HSE06 run on Cd5Pt (space group P-62m) (remark: doubtful: it includes the strain energy of another functional's geometry) finished: ΔHf = -0.20 eV per atom
PBEsol+DMFT run on Ta5TiC3 (space group R3) finished: largest screened d-shell local moment in the paramagnetic phase = 0.082 μ_B, max. instantaneous d moment = 1.535 μ_B, mass enhancement factor = 1.023
PBEsol run on InGeSb (space group Cm) finished: DOS near EF (about ±0.2 eV) = 0.534 states/eV per atom, average Fermi velocity = 10.35 10⁵ m/s
HISS run on In2CdBa2O6 (space group C2/m) finished: electron band mass = 0.41 m₀
HISS run on Ga4LaCa (space group Imm2) finished: theoretical band gap = 0.00 eV
HSE06 run on ZnRu3V2 (space group P4/mmm), uniaxially strained by -0.8% along [001] finished: theoretical band gap = 0.00 eV
LDA run on GaAl4 (space group I4/m) (remark: without LO-TO splitting) finished: maximum zone-center phonon frequency (no LO-TO splitting) = 294 1/cm
r2SCAN run on Sn2Mn (space group P4/mmm) (remark: not the ground state) finished: ΔHf = 0.11 eV per atom [experiment: Sn2Mn (tetragonal, I4/mcm): formation enthalpy = -27.4 kJ/mol, or -0.0947 eV/atom (298 K)]
r²SCAN+rVV10 run on TiHf2S4Se2 (space group Cm) finished: direction-averaged hole mass mh (harmonic mean) = 0.302 m₀
r2SCAN run on Al2Ca2SrAs4 (space group C2/m) finished: lowest q = 0 optical phonon frequency ν_opt (minus sign if imaginary) = 84.58 1/cm
r2SCAN run on Al4PAs3 (space group Amm2) finished: lowest q = 0 optical phonon frequency ν_opt (minus sign if imaginary) = 80.13 1/cm, orientation-averaged phonon thermal conductivity at room temperature = 59.46 W/(m·K), κl,avg (300 K, no isotope scattering) = 59.46 W/(m·K)
r2SCAN run on Ta2BaAs2O11 (space group R-3m) finished: electron band mass = 0.70 m₀